{"formula": "zinc-blende GaAs", "sg": "F-43m", "case": "interstitial N, in its lowest form at each charge", "xc": "hybrid DFT (HSE06)", "change in formation energy at a hydrostatic volume change of -1.5% (charge -1, Fermi level at the valence band top) [meV]": 71, "change in formation energy at a hydrostatic volume change of +1.5% (charge -1, Fermi level at the valence band top) [meV]": -71, "change in formation energy at -2% biaxial strain in the (001) plane in the most favourable orientation (charge -1, Fermi level at the valence band top) [meV]": -239, "change in formation energy at +2% biaxial strain in the (001) plane in the most favourable orientation (charge -1, Fermi level at the valence band top) [meV]": -373, "change in formation energy at -1% strain under uniaxial stress along [110] in the most favourable orientation (charge -1, Fermi level at the valence band top) [meV]": -123, "change in formation energy at +1% strain under uniaxial stress along [110] in the most favourable orientation (charge -1, Fermi level at the valence band top) [meV]": -103}
{"formula": "gas-phase dissociative ionization e⁻ + NiH(dmamp) → Ni(dmamp)⁺ + H + 2 e⁻", "case": "dmamp: 1-dimethylamino-2-methyl-2-propoxo", "xc": "r²SCAN-D4//ωB97X-D3(BJ)", "remark": "not checked against measurements", "thermochemical threshold energy at 0 K [eV]": 9.09}
{"formula": "GeH2Cl2 + BH3 → GeH3Cl + BH2Cl (gas-phase ligand exchange)", "xc": "transition-state theory with Eckart tunneling on ωB97M-V//ωB97X-D3(BJ)", "remark": "not checked against measurements", "log10 of the reaction probability per collision (100 °C, high-pressure limit)": -9.4, "log10 of the reaction probability per collision (200 °C, high-pressure limit)": -8.3, "log10 of the reaction probability per collision (300 °C, high-pressure limit)": -7.6, "log10 of the reaction probability per collision (400 °C, high-pressure limit)": -7.0}
{"formula": "interstitial hydrogen close to the interface of o-Hf0.5Zr0.5O2(100) with amorphous Al2O3", "case": "3.5 Å inside a-Al2O3 from interface 1, coordinated by 1 O (q = +1) or 2 Al (q = -1)", "xc": "TASK", "remark": "one site in one model; its depth differs with its charge; the same calculation in HSE06 missed its lab check", "transition level above valence band of orthorhombic Hf0.5Zr0.5O2 (+1/-1) [eV]": 3.51}
{"formula": "a-Ga-Zn-O (cation ratio Ga:Zn = 1:1)", "case": "O atom (bonded to 2 Ga and 2 Zn; 3.82 Å from the defect) at an O vacancy holding one H (charge +1; as H on metal; the missing O was bonded to 2 Ga and 1 Zn; nearest metals Ga at 1.8 Å, Ga at 1.9 Å, Zn at 2.6 Å, Zn at 2.9 Å and Ga at 3.3 Å)", "xc": "DFT (r2SCAN)", "remark": "such values missed their lab check; a learned potential made the glass; the sign means little, as η is near 1", "quadrupole coupling C_Q of ¹⁷O [MHz]": 2.04, "field-gradient asymmetry η": 0.91}
{"formula": "clean InAs(110)", "case": "etch step *InBr2 + HBr(g) → *InBr2-Br + H (on 1 Br) (HBr splitting its H-Br bond; once the site has reacted with 2 HBr), 1.57 nm² supercell", "xc": "HSE06-D3(BJ)//r²SCAN+rVV10", "remark": "its k-points omit Γ, so the gap may be too wide; the reference surface relaxed to a lower form; the saddle covers only a later part of the step; the site starts with other ligands than the equation's", "theoretical gap of the thin slab with its surface states (at the transition state) [eV]": 1.87}
{"formula": "the gas-phase protolysis MoF6 + PH3 → Mo(PH2)F5 + HF", "xc": "PBE0-D3(BJ)//ωB97X-D3(BJ)", "remark": "the same calculation in ωB97M-V missed its lab check on activation energies", "activation enthalpy at 298 K (from separated reactants, singlet path) [kJ/mol]": 116.7}
{"formula": "MgZnO2 (Pmc2₁) with 6.25% Mo substitution for Mg (1.3×10²¹ cm⁻³)", "case": "ordered alloy, periodic array of neutral dopants, at the undoped r2SCAN lattice, site symmetry 1, no spin-orbit coupling", "xc": "DFT (r2SCAN)", "remark": "not checked against measurements; another form is close in energy, and other methods may prefer it; one dopant per cell can't show mixed charge states", "number of free electrons per dopant": 1}
{"formula": "Hf0.5Zr0.5O2:(Sc,H) in the polar Pca2₁ phase, 6.25% cation-site Sc and 3.12% anion-site H", "case": "zero external stress, single Hf15Zr15Sc2O62H2 SQS cell, concerted ferroelectric switching via tetragonal geometry", "xc": "DFT (LDA)", "remark": "not checked against measurements", "switching barrier [meV per formula unit]": 52.6, "energy of the reversed state relative to the start, with the dopants left in place [meV per formula unit]": 7.4, "spontaneous polarization (half the charge switched along c) [μC/cm²]": 53.8}
{"formula": "InAlP2 (P-4m2) with Cd on 3.12% of the Al sites (3.4×10²⁰ cm⁻³)", "case": "ordered alloy, periodic array of neutral dopants, at the undoped r2SCAN lattice, no spin-orbit coupling", "xc": "DFT (r2SCAN)", "remark": "not checked against measurements", "Fermi level below the valence band edge (undoped host with as many holes in jellium) [eV]": 0.151}
{"formula": "amorphous Si2N2O surface with 1.7 NH2/nm², 3.4 OH/nm² and 3.4 NH/nm²", "case": "etch step (*N)(*O)2Si(NH2) + HF(g) + H2O(g) → (*O)2SiF(NH2) + *NH + H2O(g) (HF breaking the Si-N back bond, with H2O as the proton's relay), site: Si, initial bonds: O 1.63 Å, O 1.64 Å, N 1.71 Å, N 1.72 Å, bond broken: 1.72 Å, cell area: 1.18 nm²", "xc": "r²SCAN+rVV10", "remark": "its edge-sharing tetrahedra may be unusually reactive; one patch of a glass that a learned potential made; one site of one small amorphous model; the surface is metastable, as it has a lower form", "zero-point correction to the reaction energy (from the separated reactants to the separated products) [eV]": 0.16}
{"formula": "hydroxylated monoclinic HfO2(-111), with 2.3 terminal OH and 2.3 bridging OH per nm²", "case": "band of the O-H stretch of OH bonded to Hf (one mode per cell) at the reacting site before the step O-H* + AlEt3 → O-AlEt2* + C2H6, 1.3 nm² cell", "xc": "DFT (PBEsol)", "remark": "not checked against measurements; rough, from few k-points", "infrared intensity (per cell, summed over both in-plane directions) [km/mol]": 9.8}
{"formula": "oxygen vacancy with an added fluorine atom near the interface of monoclinic HfO2(001) deposited on amorphous SiO2", "case": "2.0 angstroms inside the SiO2 (amorphous) from interface 1", "xc": "hybrid DFT (HSE06)", "remark": "one site in one model; shallow levels aren't counted", "stable charge with the Fermi level at the VBM of monoclinic HfO2 [e]": 1, "stable charge with the Fermi level at the CBM of monoclinic HfO2 [e]": -1}
{"formula": "amorphous In-Ga oxide (In:Ga = 2:1)", "case": "O atom (bonded to 1 In and 2 Ga; to 2 In and 2 Ga without the defect; 2.64 Å from the defect) at an O vacancy holding two H (charge +2; as one H on metal and a hydroxyl; the missing O was bonded to 1 In and 2 Ga; nearest metals Ga at 1.8 Å, Ga at 2.0 Å, In at 2.6 Å, In at 3.3 Å and In at 3.3 Å)", "xc": "DFT (r2SCAN)", "remark": "such values missed their lab check; a learned potential made the glass; includes a lasting rearrangement of the glass", "quadrupole coupling C_Q of ¹⁷O [MHz]": 4.14, "field-gradient asymmetry η": 0.29}
{"formula": "4H-silicon carbide", "case": "Ga_Si–Mg_Si center, 4H polytype, charge 0, spin 3/2, on the hexagonal site of Si and the quasi-cubic site of Si, about Cs symmetry, nucleus: Si with 4 C at 1.85 to 1.88 Å, 5.02 Å from the atom with the most spin, mean of 2 alike", "xc": "DD-PBE0 on HSE06 geometries", "remark": "the isotropic part lacks core polarization", "isotropic ²⁹Si hyperfine coupling a [MHz]": 8.68, "axial ²⁹Si hyperfine coupling b (A∥ = a + 2b) [MHz]": -0.30}
{"formula": "pristine Mo(110) slab", "case": "band of the skeletal bend at CH bonded to two C and Ru (mixed with the bend of CH bonded to two C and Ru; skeletal bend at Ru bonded to five C and four Mo; the higher in wavenumber of 2 such; 2 modes per cell) at the reacting site after the step RuCp2 → Ru(C5H5)* + C5H5*, 1.1 nm² supercell", "xc": "DFT (PBEsol)", "remark": "such values missed their lab check in r2SCAN+rVV10; the product may have lower forms", "harmonic wavenumber (intensity-weighted mean) [cm-1]": 803}
{"formula": "carbon", "sg": "Fd-3m, No. 227", "case": "O_C–S_C center, charge +1, spin 1/2, about Cs symmetry, nucleus: C with 4 C at 1.53 to 1.55 Å, 2.33 Å from the atom with the most spin, mean of 2 alike", "xc": "hybrid DFT (HSE06)", "isotropic ¹³C hyperfine coupling a [MHz]": 44.1, "axial ¹³C hyperfine coupling b (A∥ = a + 2b) [MHz]": 4.72, "net spin on the atom (in its Voronoi cell) [electrons]": 0.041, "net s spin on the atom (in its PAW sphere) [electrons]": 0.006, "net p spin on the atom (in its PAW sphere) [electrons]": 0.022}
{"formula": "magnesium oxide", "case": "point defect Pd_Mg, net magnetization 0 μB (q = +2), 1 μB (q = +1)", "xc": "hybrid DFT (HSE06)", "transition level above valence band (+2/+1) [eV]": 1.73, "transition level below conduction band (+2/+1) [eV]": 4.81}
{"formula": "the reaction (Cp)* → cyclo[CCHCHCHCH]* + H* on Cu(111)", "xc": "RPBE//rev-vdW-DF2", "activation barrier from the adsorbed reactant [eV]": 1.89}
{"formula": "β-ZrF4(100)", "case": "ligand transfer F* + CH3OH → OCH3* + HF, which hands OCH3 to a top Zr atom (originally bonded to 6 F), 1.54 nm² cell", "xc": "ωB97M-V//r²SCAN+rVV10", "remark": "not checked against measurements", "adsorption energy before reaction (negative if bound) [eV]": -1.55, "reaction energy (from the separated reactants to the separated products) [eV]": -0.06, "reaction energy (from the separated reactants to the adsorbed products, before desorption) [eV]": -0.40, "desorption energy of the gaseous product [eV]": 0.33}
{"formula": "zircon-type ZrSiO4", "case": "P_Si–Va_Si center, charge 0, spin 1/2, about Cs symmetry, nucleus: O with 1 O at 1.30 Å and 2 Zr at 2.15 to 2.85 Å, with the most spin, mean of 2 alike", "xc": "PBEsol on HSE06 geometries", "isotropic ¹⁷O hyperfine coupling a [MHz]": -17.2, "axial ¹⁷O hyperfine coupling b (A∥ = a + 2b) [MHz]": -80.9, "quadrupole coupling eQVzz/h of ¹⁷O [MHz]": -13.1, "net spin on the atom (in its Voronoi cell) [electrons]": 0.483}
{"formula": "aluminum nitride", "case": "Ca_Al–Va_Al center, total magnetic moment 1 μB for q = -1 and 2 μB for q = -2, metastable configuration at q = -2", "xc": "DD-r²SCAN", "remark": "the pair isn't bound at some charges; such values missed their lab check", "emission width at 0 K (hole capture at charge -2) [eV]": 0.63}
{"formula": "palladium monosilicide", "sg": "Pnma, No. 62", "case": "C_i–Va_Si center", "xc": "DFT (r2SCAN)", "remark": "not checked against measurements; a lower pair with a displaced host atom isn't counted; only metastable, as the same atoms are lower as a pair", "formation energy relative to that of C's most stable site (extreme Pd-rich limit, where a native defect costs no energy) [eV]": 0.27, "formation energy relative to that of C's most stable site (extreme Si-rich limit, where a native defect costs no energy) [eV]": 3.29, "formation energy relative to that of C's most stable site (chemical potentials midway between their two extremes) [eV]": 1.78}
{"formula": "bare rutile TiO2(110)", "case": "C atom (in C2H6N; bonded to 3 H and N; one of 2 alike) of reacted Hf(NMe2)4 (split into C6H18HfN3 (on O and Ti) and C2H6N (on Ti)), coverage 0.87 per nm²", "xc": "r²SCAN ΔSCF on r²SCAN+rVV10 geometries", "remark": "not checked against measurements; other products may be lower", "core-level C 1s binding-energy shift (relative to C bonded to 3 H and N in gaseous Hf(NMe2)4, a mean over 8 such atoms) [eV]": 0.27, "initial-state part of the C 1s shift (relative to C bonded to 3 H and N in gaseous Hf(NMe2)4, a mean over 8 such atoms) [eV]": 1.58, "final-state (screening) part of the C 1s shift (relative to C bonded to 3 H and N in gaseous Hf(NMe2)4, a mean over 8 such atoms) [eV]": -1.31}
{"formula": "gold", "sg": "Fm-3m, No. 225", "case": "F–vacancy complex, equilibrated vacancies, P_F2 = 1 bar, provided no compound phase forms", "xc": "DFT (r2SCAN)", "remark": "not checked against measurements; it has a very soft mode at the vacancy, so its vibrations are rough; beyond the dilute limit, so only a formal value", "log10 of the solubility in F atoms per host atom (100 °C)": 12.8, "log10 of the solubility in F atoms per host atom (400 °C)": 6.1, "log10 of the solubility in F atoms per host atom (800 °C)": 3.1}
{"formula": "HF/β-Si3N4(0001) (reconstructed, initially bare, HF coverage 6.0 nm⁻²)", "case": "surface unit cell of 1.50 nm²", "xc": "HSE06//r²SCAN+rVV10", "remark": "a rebuilt layer, which a real surface needn't reach", "highest occupied level of the slab's upper half (relative to vacuum) [eV]": -6.91, "lowest unoccupied level of the slab's upper half (relative to vacuum) [eV]": -0.89}
{"formula": "ordered Hf0.5Zr0.5O2", "sg": "Pc, No. 7", "case": "Al_Hf–Ga_Hf center, polar orthorhombic polymorph, (001) planes occupied alternately by hafnium and zirconium, defect with net charge -1, electron spin 1/2 and symmetry close to C1", "xc": "PBEsol on HSE06 geometries", "remark": "this charge is never the stable one", "net spin on all the Al atoms [electrons]": -0.01, "net spin on all the Ga atoms [electrons]": 0.00, "net spin on all the Hf atoms [electrons]": 0.00, "net spin on all the O atoms [electrons]": 1.01, "net spin on all the Zr atoms [electrons]": -0.01}
{"formula": "nickel", "case": "vacancy-assisted diffusion of substitutional tin on nickel sites, path: the lowest for long-range travel", "xc": "DFT (PBEsol)", "migration barrier [eV]": 1.35}
{"formula": "bare In0.5Ga0.5As(110) surface", "case": "recoil ejection of Ga from the surface, cell 1.46 nm², 0 K, Ga lying 0.84 Å below the highest atom (3 Ga-As bonds to the surface) recoiling with 11.49 eV at 50° from the outward normal, azimuth random and open, single trajectory", "xc": "r²SCAN molecular dynamics", "gain in potential energy (at 117.13 fs) [eV]": 3.76, "gain in potential energy (at 137.31 fs) [eV]": 4.34, "gain in potential energy (at 164.89 fs) [eV]": 5.13, "gain in potential energy (at 193.82 fs) [eV]": 5.56}
{"formula": "reaction [MoO(OH)3(H2O)] + C2H2O4 ⇌ [MoO(C2O4)(OH)(H2O)2] + H2O in aqueous solution", "case": "ligand, in any protonation state: oxalate", "xc": "r²SCAN-D4/SMD//B3LYP-D4 with no outer waters", "remark": "not checked against measurements, and ωB97M-V/SMD's mean absolute error on binding constants is 9.3 log units", "log10 of the equilibrium constant at 25 °C": 7.8}
{"formula": "zinc-blende InP", "sg": "F-43m", "case": "Rh on In's site, in its lowest form at each charge", "xc": "hybrid DFT (HSE06)", "relaxation volume (charge -1, Fermi level at the valence band top) [Å³]": -13.9, "relaxation volume (charge -1, Fermi level at the conduction band bottom) [Å³]": -28.1, "slope of the formation energy with tensile biaxial strain in the (001) plane (charge -1, Fermi level at the valence band top) [meV/%]": 56, "slope of the formation energy with tensile strain under uniaxial stress along [110] (charge -1, Fermi level at the valence band top) [meV/%]": 28}
{"formula": "a-In–Ga–Zn–O with cation ratio In:Ga:Zn = 1:1:2", "case": "O atom (neighbours Ga at 1.85 Å (which has 4 O), Zn at 1.99 Å (3 O), Zn at 2.07 Å (3 O), Zn at 2.10 Å (4 O); 2.45 Å from the defect) at an O vacancy (charge 0; the missing O was bonded to 1 Ga and 3 Zn; nearest metals Ga at 1.4 Å, Zn at 1.7 Å, Zn at 1.7 Å, Zn at 2.3 Å and Zn at 3.3 Å)", "xc": "HSE06 ΔSCF on r²SCAN geometries", "remark": "not checked against measurements; a learned potential made the glass", "core-level O 1s binding-energy shift (relative to its element's mean in the defect-free film) [eV]": 0.14}